Calculated properties

Crystal, Symmetry, Case, Method, Remark, Result
zincblende gallium arsenide, F-43m, "Si-Zn pair (Si(Ga)–Zn(Ga)), charge 0, atom: Zn with 4 As at 2.43 to 2.48 Å, part of the defect", r²SCAN ΔSCF, "such values missed their lab check, which had only other elements; one k-point can split like atoms by about 0.3 eV", Zn 2p core-level shift with respect to Zn_Ga in the -1 charge state 0.29 eV; initial-state contribution to the Zn 2p core-level shift relative to substitutional Zn on the Ga site in charge state -1 0.29 eV; final-state relaxation contribution to the Zn 2p BE shift (reference: Zn on the Ga sublattice at charge -1) 0.00 eV
OH-terminated Si(111) (one OH per surface Si atom), -, "band of the Hf-O stretch of O bonded to Hf and Si (mixed with the motion of the slab's own bonds; one mode per cell) at the reacting site after the step O-H* + HfCl4 → O-HfCl3* + HCl, in-plane cell area of 1.2 nm²", DFT (PBEsol), an idealized termination; the product may have lower forms, average interatomic distance in the bonds that stretch 1.951 angstrom
"HfCp2Cl2 adsorbed on hydroxylated monoclinic ZrO2(-111), with 4.5 bridging OH per nm²", -, "molecular adsorption, coverage 0.75 nm⁻²", r²SCAN+rVV10, "not checked against measurements; partly dissociated, with a bond stretched by over 18%; at best metastable, as a reacted form is lower in r2SCAN+rVV10; a bond of the surface opens", "adsorption energy, negative when adsorption is favourable -1.74 eV"
"H-containing amorphous SiBCN (8 at.% H, simulated as Si28B24N54C8H10)", -, "reaction B-C + CH3OH → B-OCH3 + H-C of one molecule with one B-C bond, one site chosen for a low TS energy: bond length 1.53 Å, B under attack bound to 2 N and 1 C, departing C bound to 2 B and 2 Si at 86°, 113° and 129° from the bond", PBE0-D3(BJ) on r²SCAN+rVV10 geometries, not checked against measurements; the glass is a bond-switching model; this glass's gap and easiest reactions may be those of defects, encounter complex energy relative to the infinitely separated molecule and glass -0.44 eV
"alpha-cristobalite SiO2 (101) surface, single silanol coverage 4.9 /nm²", -, "reaction O-Cr(acac)2* + H2O → O-Cr(OH)(acac)* + Hacac (co-reactant's ligand exchange; following O-H* + Cr(acac)3 → O-Cr(acac)2* + Hacac; the grafted Cr is bonded to one O and one OH of the surface), A = 1.63 nm² per surface cell", RPBE//r²SCAN+rVV10, not checked against measurements, "reactant adsorption energy (negative if bound) -0.38 eV; reaction energy from separated reactants to separated products 1.06 eV; E(separated products, best site found) − E(separated reactants) 0.68 eV; reaction energy excluding product desorption (separated reactants to adsorbed products) 0.66 eV; energy required to desorb the gaseous product 0.41 eV"
monoclinic hafnium oxide, -, "Sr-vacancy pair (Sr(Hf)–V(O)), charge -1, spin 1/2, on the O site with 3 Hf at a mean 2.08 Å, about C1 symmetry, nucleus: Sr with 6 O at 2.27 to 2.54 Å, part of the defect, 3.74 Å from the atom with the most spin", HSE06 hybrid DFT, the isotropic part lacks core polarization, ⁸⁷Sr Fermi contact constant a -61.2 MHz; axial hyperfine constant b(⁸⁷Sr) (with A∥ = a + 2b) -6.79 MHz
magnesium oxide, Fm-3m, "Ti-H pair (Ti(Mg)–H(i)), charge +1, atom: O with 1 Ti at 2.10 Å and 5 Mg at 2.13 to 2.21 Å, 2.1 Å from the defect", r²SCAN ΔSCF, such values missed their lab check, change in oxygen 1s binding energy from its perfect-crystal value 0.62 eV; O 1s initial-state CLS vs. defect-free bulk 0.99 eV; ΔEB(O 1s) due to final-state effects (vs. the pristine host) -0.37 eV
Si40O70 model of amorphous SiOₓ with x = 1.75, -, "reaction Si-Si + H2 → Si-H + H-Si of one molecule with one Si-Si bond, at one representative 2.35 Å bond, attacked Si coordinated to 3 O and 1 Si, leaving Si coordinated to 3 O and 1 Si at 105°, 112° and 116° to that bond", PBE0-D3(BJ) on r²SCAN+rVV10 geometries, "barely checked against measurements; the glass is a bond-switching model; other bonds change too; probably about 0.2 eV too low, to judge by coupled cluster on molecules", ΔE‡ (relative to the separated gas molecule and glass) 2.74 eV; ΔE‡ relative to the molecule's lowest minimum beside the bond 2.87 eV